First-principles data

ordered Mo0.5W0.5Fe4 (Cmmm) by GGA-PBEsol (remark: doubtful: it relaxed to a cell whose proportions differ from the given one's by over 8%) => ΔH_mix relative to MoFe4 (I4/mmm) and WFe4 (I4/mmm) 0.179 meV atom⁻¹, ν_H 0.337, polycrystalline P-wave velocity 5.847 km/s, polycrystalline shear wave velocity 2.898 km/s, Debye temperature Θ_D from the average sound velocity 424.7 K